Computed values

We ran HSE06+D3 on MnNbS3 (R32) and found that its heat of formation is -1.03 eV per atom.
We ran HSE06 on SrCu2ZnO4 (I4mm) and found that its heat of formation is -1.25 eV per atom.
We ran r²SCAN+U on Fe2VO4 (P2_1) and found that its heat of formation is -1.89 eV per atom.
When Be5Ga4B6S20 (I-4) is calculated with HSEsol, the heat of formation is -0.75 eV per atom.
When Lu2CrFeSi4 (Amm2) is calculated with r2SCAN, the heat of formation is -0.53 eV per atom.
When Mo2ZnN (P6_3/mmc) is calculated with r2SCAN, the heat of formation is -0.16 eV per atom.
When TiCrB8 (Pmmm) is calculated with r2SCAN, the heat of formation is -0.22 eV per atom.
When Li2Cu3Al (Pmmm) is calculated with r2SCAN, the heat of formation is -0.07 eV per atom.
We ran r2SCAN on Mn2CoBe3 (P63/mmc) and found that its heat of formation is -0.22 eV per atom.
We ran r2SCAN on LiBaTaS4 (I-4) and found that its heat of formation is -1.63 eV per atom.
We ran PBE+U on FeF3 (Im-3) and found that its heat of formation is -2.65 eV per atom. As measured, FeF3 (R-3c) has a formation enthalpy of -1042 kJ/mol (298 K).
We ran PBE on LuHfIr2Ge (Imm2) and found that its heat of formation is -0.76 eV per atom.